Compound	Space group	Case	Functional	IP [eV]
orthorhombic ordered CdTe₀.₂₅Se₀.₇₅	Pmm2	(0 1 0) facet, CdTe-terminated, with CdSe beneath, from the bulk band edges	hybrid DFT (HSE06)	5.89